Task: estimate the vdW-DF-C09 result for Mo-site Sb (SbMo) (site 4 of 4) in MoSSe (P3m1, no. 156) (25% Sb).
Answer: computed occupied-unoccupied gap 0.000 eV

Q: What does HSE06@PBE give for tsumoite (BiTe)?
A: The computed occupied-unoccupied gap is 0.078 eV.

Q: What does HSE06@PBE give for neutral H at an interstitial site (H$_\text{i}$) in ordered Ga$_{0.5}$Al$_{0.5}$N (Pmc2$_1$, no. 26) (32-atom cell)?
A: The computed occupied-unoccupied gap is 1.958 eV, the M$_{tot}$ per cell is 1 μB and the maximum site-projected spin moment is 0.193 μB.

Q: What does mBJ give for neutral H at an interstitial site (H$_\text{i}$) in BiAsO$_4$ (P2$_1$/c, no. 14) (24-atom cell)?
A: The computed occupied-unoccupied gap is 2.108 eV.

Task: estimate the HSE06 result for neutral As on the Bi site (AsBi) in InGaAsBi (R3m, no. 160) (28-atom cell).
Answer: computed occupied-unoccupied gap 0.000 eV

Q: What does LDA+U give for MoCrS$_4$ (P$\bar{6}$m2, no. 187)?
A: The computed occupied-unoccupied gap is 0.160 eV.

Q: What does PBEsol give for Sn substituting for Ge in chalcopyrite CdGeAs2 (I-42d) (1 in 8) (remark: doubtful: the k-points may have missed a band edge, or a crossing of bands)?
A: The computed occupied-unoccupied gap is 0.052 eV.

Q: What does PBE give for SiGe7 (R3m) (under +1.6% of biaxial strain in the (111) plane)?
A: The computed occupied-unoccupied gap is 0.000 eV.

Q: What does LDA give for Te (C2, no. 5) (under +1.5% of biaxial strain in the (11-20) plane)?
A: The computed occupied-unoccupied gap is 0.096 eV.

Task: estimate the PBE0 result for Mg-site Cu (CuMg) (site 2 of 2) in ordered Mg$_{0.8}$Zn$_{0.2}$O (C2/m, no. 12) (1 in 20).
Answer: computed occupied-unoccupied gap 4.191 eV, M$_{tot}$ per cell 1 μB and maximum site-projected spin moment 0.757 μB

Q: What does PBE give for Sn-site In (InSn) in NaCl-type SnSe (1 in 16)?
A: The computed occupied-unoccupied gap is 0.000 eV.

Task: estimate the HSE06 result for a neutral Mo vacancy defect (VMo) in ordered W$_{0.5}$Mo$_{0.5}$S$_2$ (P$\bar{6}$m2, no. 187) (under +2% of biaxial strain in the (0001) plane, 24-atom cell) (remark: doubtful: the moment doesn't fit the electron count, so bands are partly filled on this k-mesh).
Answer: computed occupied-unoccupied gap 0.000 eV, M$_{tot}$ per cell 1.5 μB and maximum site-projected spin moment 0.148 μB

Task: estimate the revPBE result for N-site C (CN) (next to 2 Al and 4 Sc) in ordered Sc$_{0.75}$Al$_{0.25}$N (Cmmm, no. 65) (25% C).
Answer: computed occupied-unoccupied gap 0.000 eV

Q: What does r2SCAN give for Nb-site Zr (ZrNb) in NbAs (I4$_1$md, no. 109) (25% Zr)?
A: The computed occupied-unoccupied gap is 0.000 eV.

Q: What does optB88-vdW give for Ge-site Ga (GaGe) in Ge$_2$As$_2$Te$_5$ (P$\bar{3}$m1, no. 164) (1 in 8)?
A: The computed occupied-unoccupied gap is 0.000 eV.

Q: What does LDA give for a neutral F interstitial in spinel ZnIn2O4 (Fd-3m) (28-atom cell)?
A: The computed occupied-unoccupied gap is 0.000 eV.

Task: estimate the HSE06 result for Ti substituting for In in KInTe2 (I4/mcm) (1 in 8).
Answer: computed occupied-unoccupied gap 1.538 eV, M$_{tot}$ per cell 1 μB and maximum site-projected spin moment 0.879 μB

Q: What does PW91 give for a neutral Si vacancy defect (VSi) (site 4 of 4) in ordered Si$_{0.5}$Ge$_{0.5}$ (Pm, no. 6) (32-atom cell)?
A: The computed occupied-unoccupied gap is 0.000 eV.

Q: What does rev-vdW-DF2 give for Bi substituting for Mo in WMoSTe3 (P3m1) (1 in 4)?
A: The computed occupied-unoccupied gap is 0.000 eV.

Q: What does BLYP give for Mn-site Cr (CrMn) (site 1 of 2) in Mn$_4$Al$_{11}$ (P$\bar{1}$, no. 2) (1 in 8) (remark: doubtful: the moment doesn't fit the electron count, so bands are partly filled on this k-mesh)?
A: The computed occupied-unoccupied gap is 0.000 eV.

Task: estimate the r2SCAN result for HgSe (I-4m2) (under -0.75% of biaxial strain in the (001) plane).
Answer: computed occupied-unoccupied gap 0.000 eV

Task: estimate the LDA result for a neutral Te vacancy defect (VTe) (next to 6 Bi) in GeBi$_2$Sb$_2$Te$_7$ (P$\bar{3}$m1, no. 164) (36-atom cell).
Answer: computed occupied-unoccupied gap 0.040 eV

Task: estimate the PBE result for Zr-site Y (YZr) in ordered Ba$_{0.5}$Sr$_{0.5}$Zr$_{0.5}$Ti$_{0.5}$O$_3$ (I$\bar{4}$, no. 82) (1 in 4).
Answer: computed occupied-unoccupied gap 0.000 eV

Q: What does PBE+D3(BJ) give for As-site C (CAs) (site 5 of 6) in InGa$_2$As$_3$ (P3m1, no. 156) (1 in 18)?
A: The computed occupied-unoccupied gap is 0.000 eV.